r²SCAN+SOC run on O4 Sr1 W1 [#14] finished: electronic band gap at the r2SCAN+SOC level = 5.27 eV
r²SCAN+SOC run on Br1 Cl2 Cs3 [#164] finished: electronic band gap at the r2SCAN+SOC level = 5.05 eV
r²SCAN+SOC run on Cl2 H1 La1 [#160] finished: electronic band gap at the r2SCAN+SOC level = 4.66 eV
r²SCAN+SOC run on Na3ScSb2Se6 [C2/m] finished: electronic band gap at the r2SCAN+SOC level = 1.41 eV
r²SCAN+SOC run on (C₃H₅ON₂)(NO₃) [#9] finished: electronic band gap at the r2SCAN+SOC level = 4.06 eV
r²SCAN+SOC run on Hf3ZrO8 [P1] finished: electronic band gap at the r2SCAN+SOC level = 4.62 eV
r²SCAN+SOC run on Ge3O4 [Pbam] finished: electronic band gap at the r2SCAN+SOC level = 1.88 eV
r²SCAN+SOC run on Ag1 O4 P1 Zn1 [#82] finished: electronic band gap at the r2SCAN+SOC level = 2.34 eV
r²SCAN+SOC run on Fr1 Pd2 S3 [#166] finished: electronic band gap at the r2SCAN+SOC level = 1.12 eV
r²SCAN+SOC run on In1 Rb3 S6 Sc2 [#12] finished: electronic band gap at the r2SCAN+SOC level = 2.12 eV
r²SCAN+SOC run on F5 O1 Ti1 Tl3 [#1] finished: electronic band gap at the r2SCAN+SOC level = 3.64 eV
r²SCAN+SOC run on Ca1 Cd1 K2 P2 [#72] finished: electronic band gap at the r2SCAN+SOC level = 1.60 eV
r²SCAN+SOC run on C₁₀H₃Cl₆NO [#4] finished: electronic band gap at the r2SCAN+SOC level = 3.16 eV
r²SCAN+SOC run on Mo2 Se2 Te4 W1 [#156] finished: electronic band gap at the r2SCAN+SOC level = 0.00 eV
r²SCAN+SOC run on C20H16 [P-1] finished: electronic band gap at the r2SCAN+SOC level = 3.04 eV
r²SCAN+SOC run on Au1 Cu1 S1 [#63] finished: electronic band gap at the r2SCAN+SOC level = 0.85 eV